{"formula": "the reaction CHCHCHCH* + O* → CHCHCHC* + OH* on Ru(0001)", "xc": "harmonic transition-state theory on RPBE//rev-vdW-DF2", "base-10 logarithm of the per-site forward rate constant in s⁻¹ at 200 °C and unit coverages": -1.2, "base-10 logarithm of the per-site forward rate constant in s⁻¹ at 300 °C and unit coverages": 1.4, "base-10 logarithm of the per-site forward rate constant in s⁻¹ at 400 °C and unit coverages": 3.2, "log10 of the backward rate constant in site⁻¹ s⁻¹ at 300 °C and unit coverages": 3.8}
{"formula": "*CCHCHCHCHC → *CHCHCHC + *CHC on the Si-terminated (110) facet of Mo₃Si", "xc": "harmonic transition-state theory on r2SCAN+rVV10//rev-vdW-DF2", "remark": "the same calculation in rev-vdW-DF2 missed its lab check on barriers", "log10(kf/s⁻¹) at 200 °C": -1.4, "log10(kf/s⁻¹) at 300 °C": 1.4, "log10(kf/s⁻¹) at 400 °C": 3.3, "log10 of the backward rate constant in site⁻¹ s⁻¹ at 300 °C and unit coverages": 2.4}